## GaAs (gallium arsenide) (space group F-43m), Li_i at the core of the undissociated screw dislocation, Burgers vector 1/2⟨110⟩, line along ⟨110⟩, core structure: glide set, reconstructed with a double period, one defect per 16.0 Å of line
r2SCAN results
distance from Li to its nearest atom (in the bulk, charge +1): 2.50 Å
Löwdin charge of Li (in the bulk, charge +1): 0.76 e